Formula  Symmetry  Case  Theory  Remark  Result
BaAuGe(11-20) surface  No. 187  11.1-Å-thick slab  DFT-HSE06  -  E_vac − EF 3.27 eV
TiTaW2(110) surface  No. 216  11.2-Å-thick slab  HSE12s+SOC  -  mean density of states in a window of roughly ±0.2 eV centred on EF 1.023 states/eV per atom
PtAgCu2  P4/mmm  (110) surface, 3.9 Å film  EV93  doubtful  mean density of states in a window of roughly ±0.2 eV centred on EF 0.423 states/eV per atom
SrCa3Cu4  No. 156  -  DFT-PBEsol  -  volume per atom 26.6 A^3/atom
GeCu2O4  No. 15  substitutional Zn impurity at the Ge site, sublattice concentration 1/4  DFT-PBEsol  doubtful: it relaxed to a cell whose proportions differ from the given one's by over 8%  net magnetic moment of the simulation cell (spin only) 0.000 μ_B; largest local spin magnetic moment μ_spin 0.348 μ_B
SrZnSi  P63/mmc  Ge substituting for Si, 1 in 8  PET-OMat-S (machine-learned potential)  -  ΔE_sub -0.29 eV
SrMg2Rh2  No. 139  neutral vacant Rh site, calculated in a cell of 25 atoms  DFT (LDA)  -  mean density of states in a window of roughly ±0.4 eV centred on EF 0.468 states/eV per atom
Rh8Cu  No. 139  -  DFT-r2SCAN  -  enthalpy of formation 0.06 eV atom⁻¹
TiNiCu2  P4/nmm  (101) surface, 8.8 Å film  DFT-r2SCAN  -  mean density of states in a window of roughly ±0.2 eV centred on EF 0.633 states/eV per atom
MnBe3Se4  No. 215  -  DFT-HSE06  not the ground state  volume per atom 19.2 A^3/atom
K4Ta3BiO12  No. 229  neutral interstitial O, 40-atom simulation cell, with respect to the elemental phases  DFT-r2SCAN  -  E_form 2.53 eV
YInO3  No. 185  substitutional Cd impurity at the Y site (site 2 of 2), sublattice concentration 1/6  DD-RSH-CAM  -  calculated ε(lowest unoccupied) − ε(highest occupied) 0.000 eV; net magnetic moment of the simulation cell (spin only) 1 μ_B; largest local spin magnetic moment μ_spin 0.172 μ_B